{"formula": "Ti2S2SeTe", "sg": "P3m1", "xc": "TM", "density of states within about 0.2 eV of the Fermi level [states/eV per atom]": 0.320}
{"formula": "CdSb2", "sg": "P-3m1", "xc": "GGA-PBEsol", "density of states within about 0.2 eV of the Fermi level [states/eV per atom]": 0.411, "mean Fermi velocity [10⁵ m/s]": 8.810, "Drude plasma energy (mean over directions) [eV]": 6.585, "Drude plasma energy (in the basal plane) [eV]": 6.584, "Drude plasma energy (along c) [eV]": 6.586, "resistivity times mean free path, ρλ (mean over directions) [10⁻¹⁶ Ω m²]": 12.21}
{"formula": "IrB", "sg": "P-6m2", "xc": "r2SCAN meta-GGA", "density of states within about 0.2 eV of the Fermi level [states/eV per atom]": 0.379, "mean Fermi velocity [10⁵ m/s]": 4.595}
{"formula": "Ti2Sn", "sg": "I4/mmm", "xc": "GGA-PBEsol", "density of states within about 0.2 eV of the Fermi level [states/eV per atom]": 1.067, "mean Fermi velocity [10⁵ m/s]": 1.906}
{"formula": "CuCdPbMgTe4", "sg": "P2/m", "xc": "LAK", "density of states within about 0.2 eV of the Fermi level [states/eV per atom]": 0.445}
{"formula": "ScNi", "sg": "Cmcm", "xc": "BEEF-vdW", "density of states within about 0.2 eV of the Fermi level [states/eV per atom]": 0.782, "mean Fermi velocity [10⁵ m/s]": 3.278}
{"formula": "SnLa2CaN", "sg": "P4/mmm", "xc": "HSE06 hybrid DFT", "density of states within about 0.2 eV of the Fermi level [states/eV per atom]": 0.343, "shear modulus (Hill average) [GPa]": 49.29, "Young's modulus (Hill average) [GPa]": 120.1, "elastic constant C11 [GPa]": 149.4, "elastic constant C12 [GPa]": 36.53, "elastic constant C13 [GPa]": 39.15}
{"formula": "AlGaNAs", "sg": "P222_1", "xc": "N12-SX", "remark": "doubtful: the average over energy may be far from the value at the Fermi level itself, and can even change the other way", "density of states within about 0.2 eV of the Fermi level [states/eV per atom]": 0.074}
{"formula": "Mn8CN", "sg": "Fm-3m", "xc": "GGA-PBEsol", "remark": "doubtful", "density of states within about 0.2 eV of the Fermi level [states/eV per atom]": 0.955, "spin polarisation near the Fermi level [%]": 57.92, "shear modulus (Hill average) [GPa]": 168.0, "Young's modulus (Hill average) [GPa]": 409.3, "elastic constant C11 [GPa]": 548.9, "elastic constant C12 [GPa]": 88.26}
{"formula": "Ta2VCN2", "sg": "Cm", "case": "on the lattice of Ta2NbCN2", "xc": "r2SCAN meta-GGA", "density of states within about 0.2 eV of the Fermi level [states/eV per atom]": 0.596, "resistivity times mean free path, ρλ (mean over directions) [10⁻¹⁶ Ω m²]": 13.26}
{"formula": "AlIn2NSb2", "sg": "P3m1", "case": "at a pressure of 6 GPa", "xc": "r2SCAN-L", "density of states within about 0.2 eV of the Fermi level [states/eV per atom]": 0.172}
{"formula": "Zr2ScN2", "sg": "Immm", "xc": "HSE06 hybrid DFT", "density of states within about 0.2 eV of the Fermi level [states/eV per atom]": 0.456}
{"formula": "SnRuZr", "sg": "P-62m", "xc": "GGA-PBEsol", "density of states within about 0.2 eV of the Fermi level [states/eV per atom]": 0.591, "shear modulus (Hill average) [GPa]": 45.47, "Young's modulus (Hill average) [GPa]": 125.0, "elastic constant C11 [GPa]": 230.6, "elastic constant C12 [GPa]": 189.3, "elastic constant C13 [GPa]": 118.8}
{"formula": "In2SnPd", "sg": "Cmmm", "xc": "r2SCAN meta-GGA", "density of states within about 0.2 eV of the Fermi level [states/eV per atom]": 0.486, "mean Fermi velocity [10⁵ m/s]": 7.991}
{"formula": "Al2CaSb2", "sg": "R-3m", "case": "cell parameters taken from CaAl2As2", "xc": "vdW-DF3-opt2", "density of states within about 0.2 eV of the Fermi level [states/eV per atom]": 0.054}
{"formula": "Al2Ga2N3Sb", "sg": "Cm", "xc": "DFT-LDA", "density of states within about 0.2 eV of the Fermi level [states/eV per atom]": 0.191}
{"formula": "Co3Ni2Rh", "sg": "P4/mmm", "xc": "DFT-LDA", "density of states within about 0.2 eV of the Fermi level [states/eV per atom]": 1.455, "spin polarisation near the Fermi level [%]": -51.22, "largest spin moment on one atom [μB]": 1.669}
{"formula": "AlPdSb", "sg": "F-43m", "case": "cell parameters taken from NiAlSb", "xc": "r2SCAN meta-GGA", "density of states within about 0.2 eV of the Fermi level [states/eV per atom]": 0.223, "mean Fermi velocity [10⁵ m/s]": 7.814}
{"formula": "Ru2Ni", "sg": "P-62m", "xc": "GGA-PBEsol", "density of states within about 0.2 eV of the Fermi level [states/eV per atom]": 1.147, "shear modulus (Hill average) [GPa]": 137.6, "Young's modulus (Hill average) [GPa]": 359.3, "elastic constant C11 [GPa]": 504.8, "elastic constant C12 [GPa]": 217.2, "elastic constant C13 [GPa]": 193.3}
{"formula": "TiZrPbSe6", "sg": "R3", "xc": "DFT-LDA", "density of states within about 0.2 eV of the Fermi level [states/eV per atom]": 0.715}
{"formula": "TiV3C4", "sg": "Pmm2", "xc": "optB86b-vdW", "density of states within about 0.2 eV of the Fermi level [states/eV per atom]": 0.619}
{"formula": "Y2TiRh3", "sg": "P4/mmm", "case": "on the lattice of Sc2TiRh3", "xc": "DFT-LDA", "density of states within about 0.2 eV of the Fermi level [states/eV per atom]": 0.670}
{"formula": "TiPtTe3S", "sg": "P3m1", "case": "cell parameters taken from PtPdTe3S", "xc": "HSE06+D3(BJ)", "density of states within about 0.2 eV of the Fermi level [states/eV per atom]": 0.389, "spin polarisation near the Fermi level [%]": 74.60, "largest spin moment on one atom [μB]": 0.355}
{"formula": "InAl3NSb3", "sg": "R3m", "xc": "DFT-LDA", "density of states within about 0.2 eV of the Fermi level [states/eV per atom]": 0.342}
{"formula": "Ir2Si", "sg": "P-62m", "xc": "optB86b-vdW", "density of states within about 0.2 eV of the Fermi level [states/eV per atom]": 0.863}
{"formula": "GeSn4C", "sg": "Cm", "case": "at a pressure of 1.5 GPa", "xc": "r2SCAN meta-GGA", "density of states within about 0.2 eV of the Fermi level [states/eV per atom]": 0.120}
{"formula": "NiMnCo2B2", "sg": "Fmm2", "case": "sheared by +1.5% between the [001] and [100] axes", "xc": "r2SCAN+rVV10", "density of states within about 0.2 eV of the Fermi level [states/eV per atom]": 0.297, "spin polarisation near the Fermi level [%]": -27.12, "largest spin moment on one atom [μB]": 3.155, "energy relative to the unstrained cell [meV/atom]": 0.886, "shear stress [GPa]": 2.116}
{"formula": "Ir7Ag", "sg": "P4/mmm", "xc": "GGA-PBEsol", "density of states within about 0.2 eV of the Fermi level [states/eV per atom]": 0.857}
{"formula": "GaNiTi", "sg": "P-62m", "case": "+0.5% biaxial strain parallel to (10-10)", "xc": "vdW-DF-cx", "density of states within about 0.2 eV of the Fermi level [states/eV per atom]": 0.660}
{"formula": "IrBa2O4", "sg": "I4/mmm", "case": "sheared by +3.6% between the [100] and [001] axes", "xc": "LAK", "density of states within about 0.2 eV of the Fermi level [states/eV per atom]": 0.506}
{"formula": "Pt2RhSc", "sg": "P4/mmm", "case": "+1% [100] uniaxial strain", "xc": "optB88-vdW", "density of states within about 0.2 eV of the Fermi level [states/eV per atom]": 0.904, "mean Fermi velocity [10⁵ m/s]": 3.997, "energy relative to the unstrained cell [meV/atom]": 0.971, "uniaxial stress, positive in tension [GPa]": 1.966}
{"formula": "V2W3C2N3", "sg": "P-6m2", "xc": "OFR2", "density of states within about 0.2 eV of the Fermi level [states/eV per atom]": 0.253}